First-principles data

gas-phase dissociation TeCl(NEt2) → Te(NEt2) + Cl
functional: ωB97M-V//ωB97X-D3(BJ)
remark: not checked against measurements
D_0: 2.74 eV

TS of the silylation MoO2F2(g) + Si2Cl6(g) → MoO2(SiCl3)F(g) + SiCl3F(g), S = 0 pathway
functional: ωB97X-D3(BJ)
d(Mo–F) of the breaking bond: 2.28 Å
Mayer bond index of the breaking Mo···F bond: 0.21
breaking Si–Si bond length: 2.69 Å
breaking Si···Si Mayer bond order: 0.46
incipient Mo–Si bond distance: 2.90 Å
MBO(Mo···Si) for the bond being formed: 0.42

rock salt Al0.75Sc0.25N with Zn on 8.33% of the cation sites and Zr on 8.33% of the cation sites, stress-free, one quasi-random Al28Sc12Zr4Zn4N48 cell
functional: r²SCAN+rVV10
volume per cation site: 19.20 Å³

bulk diffusion of zinc in bcc molybdenum
functional: DFT (PBEsol)
remark: the same calculation in r2SCAN missed its lab check
relative energy of substitutional Zn, referenced to the most stable Zn state there: 0.00 eV
relative energy of the substitutional Zn–vacancy pair on Mo sites, referenced to the most stable Zn state there: 2.82 eV

bixbyite In2O3 in Ia-3, Mo on In's site next to N on O's site, charge +1, spin 1/2, on the In site with 6 O at a mean 2.19 Å, about C1 symmetry, nucleus: In with 6 O at 2.12 to 2.27 Å, 3.4 Å from the atom with the most spin
functional: r²SCAN on HSE06 geometries
e²Qq/h of ¹¹⁵In: 99.4 MHz
spin density integrated over the atom's Voronoi cell: 0.011 electrons

magnesium-doped InAlP2 (P-4m2) containing 3.4×10²⁰ cm⁻³ of substitutional Mg_Al (3.12% of that sublattice), ordered alloy, neutral dopants in a periodic supercell, undoped r2SCAN lattice parameters, without SOC
functional: TASK on r²SCAN geometries
remark: not checked against measurements
EF depth below EV (undoped host in the RBA, same hole density p): 0.155 eV
DOS at the Fermi level in the rigid-band approximation (undoped host, same hole density): 4.1e+21 per eV per cm³

cubic diamond (C), hafnium at a substitutional site (Hf_C), charge -1, spin 1/2, about D2d symmetry, nucleus: C with 4 C at 1.54 Å, 5.28 Å from the atom with the most spin, mean of 8 alike
functional: HSE06 hybrid DFT
A_iso(¹³C): 3.72 MHz
anisotropic ¹³C HFC A_aniso (A∥ = A_iso + 2A_aniso): 0.08 MHz
spin density integrated over the atom's Voronoi cell: 0.002 electrons

B3 AlP, platinum-for-aluminum substitution (Pt_Al)
functional: r²SCAN with HSE06 band edges
E_ZPL (hole capture, initial charge -1): 1.31 eV
relaxation energy for hole capture in charge state -1: 0.16 eV
average phonon energy for hole capture in charge state -1: 44 meV
lower bound on the electron–phonon coupling strength (Huang–Rhys S) for hole capture at defect charge -1: 3.7
classical activation energy for non-radiative capture of a hole by the defect with charge -1: 2.01 eV
PL band width W(300 K) for hole capture by the -1 state: 0.24 eV

SiH2I2 + BBr3 → SiHBrI2 + BHBr2 TS (ligand exchange, gas phase), S = 0 pathway
functional: ωB97X-D3(BJ)
d(Si–H) of the breaking bond: 1.66 Å
Mayer bond index of the breaking Si···H bond: 0.47
d(B–Br) of the breaking bond: 2.04 Å
Mayer bond index of the breaking B···Br bond: 0.92
incipient Si–Br bond distance: 2.60 Å
MBO(Si···Br) for the bond being formed: 0.52

polar Pca2_1 Hf0.5Zr0.5O2(001) slab between two RuAl(110) electrodes held at the same potential, 8 cation planes thick, ordered alloy, CsCl-type RuAl strained to fit the film, abrupt single-domain model, polarization counted from cubic fluorite, with 1/2 O removed for each outermost cation at its top interface, polarized toward the top interface, planes counted from the interface that the polarization points away from
functional: r²SCAN+rVV10
remark: not checked against measurements
average Bader charge of the cations in cation plane 1: 2.49 e
average Bader charge of the cations in cation plane 2: 2.67 e
average Bader charge of the cations in cation plane 3: 2.67 e
average Bader charge of the cations in cation plane 4: 2.67 e
average Bader charge of the cations in cation plane 5: 2.67 e
average Bader charge of the cations in cation plane 6: 2.67 e

an antiparallel bilayer of CdI2-type ZnBr2 on GaSe midway between AbbA BaC and AbbA CbA stacking, sites lettered from the bottom, anions in capitals, strained to a common lattice
functional: HSE06-D3(BJ) on r²SCAN+rVV10 geometries
remark: not checked against measurements
potential step (top vacuum minus bottom vacuum): 63.1 mV

reaction AlH3(N(CH3)3)* → AlH3* + N(CH3)3* on Al-terminated RuAl(100) precovered with 1.9 PF3 per nm², lateral cell area: 1.07 nm²
functional: RPBE//rev-vdW-DF2
remark: only an estimate, as no saddle converged; a reactant or product has no intact minimum
ETS relative to the gas-phase reactant: -0.62 eV
ETS(covered) − ETS(clean), both relative to the gas phase: 0.04 eV

amorphous In-Ga-Zn oxide (In:Ga:Zn = 2:1:2), O atom (bonded to 2 In and 1 Ga; 2.80 Å from the defect) at an O vacancy holding one H (charge +1; as H on metal; the missing O was bonded to 1 In, 1 Ga and 1 Zn; nearest metals Ga at 1.9 Å, Zn at 2.2 Å, Zn at 2.7 Å, In at 3.0 Å and Ga at 3.7 Å)
functional: r2SCAN meta-GGA
remark: such values missed their lab check; a learned potential made the glass
nuclear quadrupole coupling constant C_Q of ¹⁷O: 5.66 MHz
asymmetry parameter of the nuclear quadrupole interaction: 0.46

a-GaZnO (Ga:Zn = 2:1), O atom (neighbours Ga at 1.81 Å (which has 4 O), Zn at 1.91 Å (4 O), Zn at 1.94 Å (4 O)), undefected host, quenched structure no. 1, broadening width 1 eV, energies corrected to reproduce the experimental peak in ZnO
functional: LAK with a full core hole on r²SCAN geometries
remark: not checked against measurements; a learned potential made the glass
O K-edge XAS peak cross-section (1st of 3 peaks): 1.02 Mb
maximum cross-section σ_max of O K-edge absorption peak 2 of 3: 0.91 Mb
O K-edge NEXAFS cross section at the 3rd of 3 maxima: 0.38 Mb

reaction of Cu(dmap)2 with OH in the gas phase to form Cu(CH3N(CH2)CH2CH(CH3)O)(dmap) + H2O, dmap: 1-dimethylamino-2-propoxide
functional: transition-state theory with Eckart tunneling on PBE0-D3(BJ)//ωB97X-D3(BJ)
remark: not checked against measurements; spin-contaminated; overstated, as the saddle lies below the reactants
common logarithm of the high-pressure limiting rate coefficient in cm³ molecule⁻¹ s⁻¹ at 100 °C: -10.3
common logarithm of the high-pressure limiting rate coefficient in cm³ molecule⁻¹ s⁻¹ at 200 °C: -11.0
common logarithm of the high-pressure limiting rate coefficient in cm³ molecule⁻¹ s⁻¹ at 300 °C: -11.5
common logarithm of the high-pressure limiting rate coefficient in cm³ molecule⁻¹ s⁻¹ at 400 °C: -11.9

amorphous InGaZnO_x (In/Ga/Zn molar ratio 1/3/6), Zn atom (bonded to 4 O; 3.64 Å from the defect) at interstitial H (charge -1; as H on metal; nearest metals Zn at 1.7 Å, Ga at 1.9 Å, Zn at 2.1 Å, Ga at 2.4 Å and Zn at 2.9 Å)
functional: LAK on r²SCAN geometries
remark: such values missed their lab check; a learned potential made the glass; usually not the lowest form at this charge
⁶⁷Zn NMR quadrupolar coupling parameter C_Q: 29.5 MHz